Calculated properties

[r2SCAN meta-GGA] N dangling bond (back-bonded to two Si) near the nitrided SiO2/Si(110) interface, 0.3 Å into the amorphous SiO2 from interface 2, total charge 0, reaction: N-H + H′2 → N-H′ + HH′ (remark: one path at one site in one model; the same calculation in HSE06 missed its lab check): energy of the initial state relative to the neutral passivated site alone and H2 in the gas = 0.29 eV, energy of the transition state relative to the neutral passivated site alone and H2 in the gas = 3.53 eV, energy of the final state relative to the neutral passivated site alone and H2 in the gas = 0.29 eV